- α-cristobalite SiO2(101) with 4.9 single silanols per nm², band of the O-H stretch of OH bonded to Zr (the 3rd highest in wavenumber of 3 such; one mode per cell) at the reacting site before the step Zr-O-H* + HfCl4 → Zr-O-HfCl3* + HCl (earlier: ZrCl4 binds at O-H and loses Cl as HCl, then H2O replaces the grafted group's Cl with OH, releasing HCl (three times)), 1.6 nm² cell: rev-vdW-DF2 ⟨d⟩ of the stretching bonds 0.973 Å
- NH₂/H-terminated Si(100)-(2×1) (one of each per dimer, all NH₂ on the same side of the dimer row), band of the Mo-Cl stretch of Cl bonded to Mo (mixed with the wag of NH2 bonded to Si; motion of the slab's own bonds; 2 modes per cell) at the reacting site after the step N-H* + MoO2Cl2 → N-MoO2Cl* + HCl, lateral cell size 1.2 nm²: r2SCAN+rVV10 (remark: the product may have lower forms) ⟨d⟩ of the stretching bonds 2.282 Å, bond-parallel Cartesian force constant k∥ between the two bonded atoms 14.8 eV/Å², contribution of the assigned motion to the band 36 %